Q: What does r2SCAN give for a substitutional K impurity (KHf) in Hf (P6_3/mmc, hexagonal) (remark: not checked against measurements)?
A: The E_sol(K) vs. bulk K is 3.91 eV.

Task: estimate the r2SCAN+rVV10//rev-vdW-DF2 result for adsorbed AlI3 on the Al-terminated (001) surface of θ-CuAl2 with a 1-dimethylamino-2-propoxide (dmap) precoverage of 2.2 per nm² (1.83 nm² cell, dmap: 1-dimethylamino-2-propoxide) (remark: the same calculation in rev-vdW-DF2 missed its lab check on clean surfaces; the surface itself rearranges; an adsorbed state may be short-lived; the clean surface's cell may differ in width).
Answer: change in adsorption energy relative to the clean surface (positive = weaker binding) -0.15 eV

Task: estimate the DD-r2SCAN result for Zr-site Sn (SnZr) in monoclinic ZrO2 (P2_1/c, monoclinic) (spin-polarized, total moment 1 μB at charge state -1 and 0 μB at charge state -2) (remark: one charge is never the lowest (negative U); from an extrapolated curve; such barriers missed their lab check, and real ones can be far lower).
Answer: classical barrier to electron trapping by the defect in charge state -1, from configuration-coordinate curves 0.03 eV

Task: estimate the r2SCAN ΔSCF on r2SCAN+rVV10 geometries result for an O atom (in C13H17O4Zr; bonded to C and Zr; accepting 2 H bonds from O) of the adsorbed product of the step O-Zr(MeCp)2(OMe)* + O3 → O-Zr(MeCp)(OMe)(MeCpO3)* (earlier: Zr(MeCp)2Me(OMe) binds at O-H and loses Me as CH4) on α-cristobalite SiO2(101) with 4.9 single silanols per nm² (coverage 0.61 per nm²) (remark: its lab check passed, but had no case like this; the product may have lower forms).
Answer: O 1s BE (vs. E_vac of the adsorbate-free surface, one-point calibration to experiment) 537.76 eV, ΔEB(O 1s) relative to the substrate line -0.21 eV, initial-state contribution to the O 1s core-level shift relative to the substrate peak 0.65 eV and ΔBE_final(O 1s) vs. substrate peak -0.86 eV

Q: What does PBEsol on r2SCAN geometries give for an additional tantalum atom in the amorphous ZrB2 matrix (inserted into the largest voids, then relaxed, average over sites) (remark: the same calculation in r2SCAN missed its lab check; a learned potential made the glass; other atoms move most in some hops; single hops understate the barrier to diffusion)?
A: The migration barrier of the lowest-energy single hop, relative to its starting site is 2.75 eV and the solution energy at the saddle point of the lowest-barrier hop, relative to bulk Ta is 3.02 eV.

Task: estimate the HSE06 result for a W–vacancy defect pair (WHf–VO) in ZrHfO4 (Pc, monoclinic) (polar orthorhombic phase, Hf and Zr in alternate (001) planes, charge -1, spin 1/2, on the O site with 1 Hf and 2 Zr at a mean 2.11 Å, about C1 symmetry, nucleus: Zr with 6 O at 2.02 to 2.27 Å, 3.1 Å from the atom with the most spin) (remark: this charge is never the stable one; the ground state is unsure).
Answer: spin density integrated over the atom's Voronoi cell -0.003 electrons, l = 0 projected spin population in the atom's PAW sphere -0.001 electrons and integrated d spin density inside the atomic PAW sphere -0.006 electrons

Q: What does r2SCAN give for the bound S–vacancy pair, with the vacancy on the Al site, in Al2Pt (Fm-3m, cubic) (S with 4 Pt and 6 Al neighbors)?
A: The energy quantum of the softest of the three localised sulfur vibrations with the host held fixed is 24 meV, the intermediate ħω of the three localized S modes in a rigid host lattice is 24 meV and the energy of the highest of the three local vibrational modes of S in a frozen host lattice is 24 meV.

Q: What does TASK give for interstitial H near SiO2 on the (0001)/(000-1) faces of 4H-SiC, model 3 (4.7 Å into the 4H-SiC from interface 2, the C face, (000-1), of 4H-SiC against SiO2, bonded to 1 C at charge +1, bonded to 3 Si at charge -1) (remark: one site in one model; shallow levels aren't counted)?
A: The q(EF = E_VBM), 4H-SiC is 1 e and the most stable charge state when EF lies at the CBM of 4H-SiC is -1 e.

Q: What does RPBE//r2SCAN+rVV10 give for the ligand transfer F* + TiCl4 → Cl* + TiFCl3, which hands Cl to a top Sc atom (originally bonded to 5 F; already with 2 Cl in place of as many F) on ScF3(100) at its fivefold site (1.62 nm² cell) (remark: not checked against measurements)?
A: The initial-state adsorption energy E_ads (negative values indicate binding) is 0.07 eV.

Task: estimate the LAK on r2SCAN geometries result for In2O3:Cl (Ia-3, [Cl] = 4.8×10²⁰ cm⁻³, 1.04% of O sites) (periodic neutral impurities, r2SCAN lattice of the undoped host, spin-orbit coupling neglected) (remark: the same calculation in HSE06 missed its lab check).
Answer: εF − εv 2.739 eV, energy upshift ΔE of the fundamental absorption edge 0.830 eV, optical (conductivity) effective mass of electrons 0.336 m_0 and unscreened free-carrier plasma energy 1.40 eV

Q: What does ωB97M-V/C-PCM//B3LYP-D4 with no outer waters and a literature proton hydration energy give for the solution-phase equilibrium [Hg(C2H3N3)(H2O)5]²⁺ ⇌ [Hg(C2H3N3)(OH)(H2O)]⁺ + H⁺ + 3 H2O (solvent: water) (ligand, in any protonation state: 1,2,4-triazole) (remark: the same calculation in ωB97M-V/SMD missed its lab check)?
A: The acid ionization constant (pK_a) at 25 °C is -4.0.

Task: estimate the ωB97M-V//r2SCAN+rVV10 with a CCSD(T) cluster correction result for the ligand transfer F* + In(CH3)3 → CH3* + InF(CH3)2, which hands CH3 to a top Si atom (originally bonded to 3 N and 1 F) on β-Si3N4(0001) with 6.0 F and 6.0 NH per nm² (1.50 nm² cell) (remark: not checked against measurements).
Answer: initial-state adsorption energy E_ads (negative values indicate binding) -0.59 eV, overall reaction energy, separated reactants to separated products 0.48 eV, final-state energy before desorption, relative to the separated reactants -0.30 eV and product desorption energy 0.78 eV

Q: What does PBEsol give for the band of the symmetric C-H stretch of CH3 bonded to C (2 modes per cell) at the reacting site before the step O-SiH2(NEt2)* + H2O → O-SiH2(OH)* + HNEt2 (earlier: SiH2(NEt2)2 binds at O-H and loses NEt2 as HNEt2) on amorphous InGaZnO4 surface with 6.9 OH groups per nm² (1.2 nm² per periodic cell) (remark: such values missed their lab check in r2SCAN+rVV10; one small patch, and a learned potential made the glass)?
A: The mean harmonic wavenumber weighted by IR intensity is 2951 cm⁻¹.

Task: estimate the optB86b-vdW on r2SCAN geometries result for dissolved Sb in HfC (Fm-3m) (rich limits set by the pure elements or spontaneous vacancies, ignoring other compounds) (remark: the same calculation in r2SCAN missed its lab check; this route is in doubt).
Answer: equilibrium activation energy Q for diffusion via Hf vacancies in the Hf-rich limit, measured from its lowest-energy site 13.00 eV and Q (V_Hf mechanism, equilibrium, C-rich, from the most stable site) 10.09 eV

Task: estimate the PBEsol ΔSCF on r2SCAN+rVV10 geometries result for a surface Zn atom (bonded to 4 O; 1.2 Å below the adsorbate-free surface's top heavy atom; one of 3 alike) beside the adsorbed product of the step O-H* + InMe2(dmp) → O-InMe(dmp)* + CH4 (dmp = 3-dimethylaminopropyl) on hydroxylated wurtzite ZnO(0001) (5.6 bridging OH/nm²) (surface coverage 0.92 nm⁻²) (remark: its lab check passed, but had no case like this; the slab has an unscreened polarization field; the slab's own field lowers the top's lines by roughly 0.2 eV against the substrate's; its calibration, in a metal, may not carry over; the product may have lower forms).
Answer: Zn 2p3/2 BE (vs. E_vac of the adsorbate-free surface, one-point calibration to experiment) 1024.59 eV

Q: What does PBEsol on r2SCAN geometries give for La on Si's site (2.8 Å into the amorphous SiO2 from the electrode's outer plane; nearest its centre are La at 0.0 Å, O at 2.2 Å and O at 2.3 Å) in a stack of amorphous SiO2 between Ru(0001) electrodes with 1.1 more O per nm² (remark: atoms' shifts narrowly missed their lab check; one small model of the interface)?
A: The defect-induced initial-state ΔEB(O 1s) for one atom at a distance of 2.2 Å from the defect center is -1.34 eV, the defect-induced initial-state ΔEB(O 1s) for one atom at a distance of 2.3 Å from the defect center is -1.40 eV, the defect-induced initial-state ΔEB(O 1s) for one atom at a distance of 2.4 Å from the defect center is 0.34 eV, the defect-induced initial-state ΔEB(O 1s) for one atom at a distance of 2.6 Å from the defect center is 1.73 eV, the defect-induced initial-state ΔEB(O 1s) for one atom at a distance of 2.9 Å from the defect center is 0.21 eV and the defect-induced initial-state ΔEB(Si 2p) for one atom at a distance of 3.2 Å from the defect center is -0.73 eV.

Task: estimate the PBE0-D3(BJ)//ωB97X-D3(BJ) result for the gas-phase dissociation Hf(NHMe)(NMe2)3 → Hf(NMe2)3 + NHMe (remark: not checked against measurements).
Answer: bond dissociation energy (BDE) at 0 K 4.15 eV

Q: What does PBE0-D3(BJ)/SMD//B3LYP-D4 give for Mo–N bond cleavage in MoO2(OH)-NHMoO2OH (a cluster model of an oxidized molybdenum nitride surface) by OH⁻ in aqueous solution (hydrolytic pathway, 1 M etchant, 3 added explicit waters) (remark: this method missed its lab check; the change with temperature is unreliable; the metal has fewer neighbors than in many solids, so may react far more easily than its film; the metal may hold too few waters; ωB97M-V's barriers on metals are below measured ones; forms with a further bridge, which can be much lower, were left out)?
A: The log10 of the per-bond transition state theory rate in s⁻¹ at 80 °C in 1 M etchant is 12.2.

Q: What does ωB97M-V/SMD//B3LYP-D4 give for the aqueous cleavage of the Si-Si bond of Si(OH)3-Si(SiH3)2GeH3 (a cluster model of SiGe) by HF2⁻ (3 further explicit waters, etchant at 1 mol/L, associative path) (remark: this method missed its lab check)?
A: The Gibbs free energy of the reactant complex relative to the separated reactants at 25 °C is 5.9 kJ/mol, the free energy of TS1 (Si–F formation with H transfer) relative to the isolated reactants at 25 °C is 34.2 kJ/mol, the G_rel of the 1st intermediate (adduct, T = 25 °C, referenced to separated reactants) is 23.1 kJ/mol, the ΔG(separated reactants → TS2) for Si–Si bond cleavage at 25 °C is 30.5 kJ/mol, the second-intermediate free energy referenced to the free reactants (bond broken, entering group bonded to the centre, 25 °C) is 1.8 kJ/mol and the G_rel of the 3rd TS (H transfer, T = 25 °C, zero at separated reactants) is 15.0 kJ/mol.

Task: estimate the r2SCAN molecular dynamics result for the recoil ejection of F from the surface of initially bare diamond(100), with symmetric dimers (2×1), then modified (added F: 15.8 per nm²) (kick along the outward normal to the F atom, which has 1 F-C bond to the surface and is outermost, 1.01 nm² cell at 0 K, one trajectory after a recoil of 5.482 eV).
Answer: upward displacement of the F atom at 7.74 fs 0.53 angstrom, upward displacement of the F atom at 18.48 fs 1.05 angstrom, upward displacement of the F atom at 36.38 fs 1.56 angstrom, upward displacement of the F atom at 59.78 fs 2.03 angstrom and upward displacement of the F atom at 88.37 fs 2.52 angstrom

Task: estimate the r2SCAN+rVV10 result for SiHCl3/Si(111):Cl, with each top-layer Si bonded to a single Cl (coverage 0.87 × 10¹⁴ cm⁻², molecular state).
Answer: Bader net charge on the adsorbed molecule or its fragments 0.01 e and adsorption-induced vacuum level shift -0.23 eV

Q: What does rev-vdW-DF2 give for an ordered monolayer of the phosphonic acid C18H39O3P (R-PO(OH)2 → RPO3H* + ½ H2, R = octadecyl) on bare Ru(0001) (4.54 molecules per nm², 2 per cell) (remark: this kind of calculation missed its lab check; such changes were mostly too negative)?
A: The work function change upon coating is -2.70 eV.

Task: estimate the HSE06 on r2SCAN geometries result for an additional molybdenum atom in the amorphous Zr2Al2O7 matrix (charge state +6, EF at midgap, averaged over the lowest-energy site of each cell) (remark: not checked against measurements; a learned potential made the glass).
Answer: E_sol vs. isolated Mo atom -2.79 eV

Task: estimate the PBEsol ΔSCF on r2SCAN geometries result for Hf on Y's site next to interstitial O in cubic Y2O3 (Ia-3) (charge +1, on the Y site with 6 O at 2.25 to 2.33 Å, atom: Hf with 7 O at 2.10 to 2.19 Å, part of the defect) (remark: such values missed their lab check, which had only other elements; the frozen core may make Hf's shifts 10 to 20% too large).
Answer: Hf 4f XPS chemical shift vs. Hf on the Y site (q = +1) -0.12 eV